First-principles data

- monoclinic hafnium dioxide, Ta–N defect pair (Ta_Hf–Nᵢ), charge +1, spin 1/2, about C1 symmetry, nucleus: O with 1 N at 1.34 Å, 1 Ta at 2.03 Å and 2 Hf at 2.53 to 2.73 Å, part of the defect, 1.34 Å from the atom with the most spin: DFT-HSE06 (remark: this charge is never the stable one) principal ¹⁷O hyperfine value (smallest in size) 26.6 MHz, principal ¹⁷O hyperfine value (middle in size) 31.9 MHz, principal ¹⁷O hyperfine value (largest in size) -158 MHz, core-polarization part of the isotropic ¹⁷O hyperfine coupling 53.2 MHz